According to LDA, In2AgSc3 in P-3m1 (remark: doubtful: it includes the strain energy of another functional's geometry) has a ΔE_f of -0.4 eV atom⁻¹.